Calculated properties

Task: estimate the ωB97M-V//ωB97X-D3(BJ) result for the TaH + H⁺ + 2e⁻ channel in the electron ionization of gas-phase TaH2 (remark: not checked against measurements; a ground state's spin is unsure).
Answer: thermochemical threshold E_th(0 K) 16.17 eV

Task: estimate the RPBE on r²SCAN geometries result for Si migration by the vacancy mechanism in Mo in Im-3m (on Mo's site, paired with a vacancy of Mo) (remark: the same calculation in r2SCAN missed its lab check on differences between solutes).
Answer: Q with thermal equilibrium vacancies 3.86 eV and E_a for diffusion at constant c_v 1.07 eV

Q: What does harmonic transition-state theory on r²SCAN+rVV10//rev-vdW-DF2 give for the surface dissociation step NHNH(ad) → 2 NH(ad) on ruthenium(10-11) (remark: the same calculation in rev-vdW-DF2 missed its lab check on barriers)?
A: The log10(k_f/s⁻¹) at 200 °C is 7.5, the log10(k_f/s⁻¹) at 300 °C is 8.6, the log10(k_f/s⁻¹) at 400 °C is 9.3, the log10 of the backward rate constant in site⁻¹ s⁻¹ at 300 °C and unit coverages is -9.5 and the log10 of the reaction probability per incident gas molecule at 300 °C is 0.0.

Q: What does r²SCAN+rVV10 give for dicobalt hexacarbonyl tert-butylacetylene adsorbed on amorphous InGaZnO4 with 6.9 OH per nm² (coverage 0.43 per nm², intact) (remark: one small patch, and a learned potential made the glass; the surface is metastable, as it has a lower form)?
A: The smallest H-acceptor separation among surface-donated O-H···O hydrogen bonds is 2.12 Å and the largest change in d(Co–C) from the free to the adsorbed molecule is 0.012 Å.

Task: estimate the r²SCAN+SOC + Boltzmann transport with a constant mean free path result for D022 TaPd3 (cell and coordinates from the r²SCAN meta-GGA) (remark: the same calculation in r2SCAN missed its lab check).
Answer: low-field ordinary Hall constant at 295 K for a field applied along the a direction (positive if hole-like) 1.75 ×10⁻¹⁰ m³/C, initial slope dρ_H/dB of the ordinary Hall resistivity at 295 K for B ∥ c (negative if electron-like) 1.61 ×10⁻¹⁰ m³/C and direction-averaged ordinary low-field Hall coefficient R_H at 295 K (negative for electrons) 1.70 ×10⁻¹⁰ m³/C

Task: estimate the r²SCAN result for the TED in InN in No. 186 (Burgers vector 1/3⟨11-20⟩, line along [0001], glide plane (1-100), core structure: 5/7 ring, dipole array with cores 19 Å apart) (remark: not checked against measurements; the cell has little or no gap, so it may not be converged).
Answer: core energy for a core radius of one Burgers vector 0.715 eV/Å and dislocation line energy (core + elastic) 1.614 eV/Å

Task: estimate the r²SCAN+rVV10 result for adsorption structure of HCl on bare, non-hydroxylated β-Ga2O3(010) (intact molecule, surface coverage 0.73 nm^-2) (remark: the surface is metastable, as it has a lower form; at best metastable, as a reacted form is lower in r2SCAN+rVV10).
Answer: minimum Cl-Ga distance between adsorbate Cl and surface Ga 2.72 Å and largest change in d(Cl–H) from the free to the adsorbed molecule 0.007 Å

Q: What does r²SCAN+rVV10 give for Hf0.5Zr0.5O2 (Pca2₁) doped with Ti at 6.25% of the cation sublattice ((111) film, -3% biaxial strain, Hf15Zr15Ti2O64 SQS cell, homogeneous polarization switching with polar and spacer layers interchanged)?
A: The volume per cation site at the transition state is 32.89 Å³ and the computed band-gap energy (at the transition state) is 3.35 eV.

Task: estimate the r²SCAN+rVV10 result for polar orthorhombic ZrO2 doped with 12.5% Ce (cation-site basis), dopant-ordered by filling adjacent cation planes perpendicular to the Pca2_1 c axis in turn (zero stress, Zr28Ce4O64 supercell, homogeneous switching via Pbcm with O atoms crossing the cation planes).
Answer: volume per cation site at the transition state 33.94 Å³ and computed band-gap energy (at the transition state) 2.38 eV

Q: What does PBEsol on HSE06 geometries give for a vacant Ge site (Vac_Ge) in rutile GeO2 in No. 136 (q = -1, S = 1/2, approximate Cs symmetry) (remark: the state is in doubt)?
A: The net unpaired spin on all germanium atoms combined is 0.00 electrons and the net unpaired spin on all oxygen atoms combined is 1.00 electrons.

Q: What does PBEsol + Boltzmann transport with a constant mean free path give for CaAuSn in No. 44 (r2SCAN-optimized geometry with lattice parameters a < b < c) (remark: not checked against measurements)?
A: The three-axis average of the transverse orbital MR at a field-mean free path product of 100 T nm is 1.2 %, the three-axis average of the transverse orbital MR at a field-mean free path product of 1000 T nm is 31 %, the ordinary (orbital) longitudinal magnetoresistance averaged over three axes at a field–mean-free-path product of 100 T nm is 0.39 % and the ordinary (orbital) longitudinal magnetoresistance averaged over three axes at a field–mean-free-path product of 1000 T nm is 6.5 %.

Task: estimate the transition-state theory on HSE06-D3(BJ)//r²SCAN+rVV10 result for the reaction O-H* + Si(nPr)Cl3 → O-SiCl3* + C3H8 (first ligand exchange) on amorphous SiO2 surface with an OH density of 4.1 nm⁻² (surface supercell of 1.45 nm²) (remark: r2SCAN+rVV10 missed its lab check on barriers; one patch of a glass that a learned potential made).
Answer: lg(r/s⁻¹) per free surface site, gas → TS, 1 Torr, 100 °C -16.8, lg(r/s⁻¹) per free surface site, gas → TS, 1 Torr, 200 °C -13.5, lg(r/s⁻¹) per free surface site, gas → TS, 1 Torr, 300 °C -11.3, lg(r/s⁻¹) per free surface site, gas → TS, 1 Torr, 400 °C -9.7, log10 k (s⁻¹) for barrier crossing from the adsorbed state, 100 °C -15.5 and log10 k (s⁻¹) for barrier crossing from the adsorbed state, 200 °C -9.7

Task: estimate the B2GP-PLYP-D3(BJ)//ωB97X-D3(BJ) result for the gas-phase dissociative electron attachment e⁻ + VCl3(SMe) → VCl2(SMe) + Cl⁻ (remark: not checked against measurements).
Answer: thermochemical threshold E_th(0 K) 0.27 eV

Task: estimate the RPBE result for an isolated Mo adatom on Cu(100) with 25% Au in the top layer (remark: not checked against measurements; the adatom is metastable, as it's lower once it enters or rearranges the surface; the added element's arrangement is assumed).
Answer: E_a for hopping along the fast-diffusion direction 0.453 eV and exchange diffusion barrier with a surface atom 0.416 eV

Q: What does transition-state theory on HSE06-D3(BJ)//r²SCAN+rVV10 give for the reaction [C5H7O2]* + MoOF4 → F* + [C5H7O2]MoOF3 at a full inhibitor layer of acetylacetone (enol) (bound by Hacac + NH2* → C5H7O2* + NH3; 3.4 per nm²), less one molecule per cell, on amorphous Si3N4 with 4.3 NH2 and 4.3 NH per nm² (1.16 nm² cell, gas at 10 Pa) (remark: not checked against measurements; an unconfirmed saddle; its edge-sharing tetrahedra may be unusually reactive; one patch of a glass that a learned potential made; the slab has a lower form; with estimated vibrations)?
A: The log10(net TOF / s⁻¹) at 250 °C, without competing reactions is -13.6, the log10(net TOF / s⁻¹) at 400 °C, without competing reactions is -10.6 and the log10(net TOF / s⁻¹) at 550 °C, without competing reactions is -8.7.

Task: estimate the HSE06 result for Ga-site W with added H close to the a-HfO2/a-InGa3Zn2O8 interface (1.5 Å into the a-InGa3Zn2O8 from interface 1) (remark: one site in one model; includes a wider rearrangement of the stack; binding against interstitial H probably comes from the glass's unlike sites, not an attraction; not checked against measurements).
Answer: energy to release H to an interstitial site 4.9 Å into amorphous InGa3Zn2O8, Fermi level at mid-gap of amorphous InGa3Zn2O8 0.74 eV